Simulation summary

formula & space group & system & functional & atomic volume [Å³/atom] \\
\hline
Ag$_{7}$Zn$_{3}$ & No. 12 & -1% isotropic strain within the (001) plane & DFT (r2SCAN) & 16.2 \\
ZrSeS & No. 164 & - & rev-vdW-DF2 & 23.7 \\